formula & symmetry & system & method & remark & quadrupolar coupling constant of ⁹¹Zr [MHz] \\
\hline
baddeleyite (ZrO$_2$) & - & vacancy–vacancy defect pair (V$_{O}$–V$_{O}$), charge -1, spin 1/2, on the O site with 4 Zr at a mean 2.21 Å and the O site with 4 Zr at a mean 2.21 Å, about Ci symmetry, nucleus: Zr with 6 O at 2.05 to 2.29 Å, 3.36 Å from the atom with the most spin, mean of 2 alike & r²SCAN on HSE06 geometries & not checked against measurements & -33.1 \\
ordered Hf$_{0.5}$Zr$_{0.5}$O$_2$ & Pc & Ti dopant on a Hf site, polar orthorhombic phase, Hf and Zr in alternate (001) planes, charge -2, spin 1, about C1 symmetry, nucleus: Zr with 7 O at 2.05 to 2.34 Å, 3.38 Å from the atom with the most spin & PBEsol on HSE06 geometries & not checked against measurements & 18.1 \\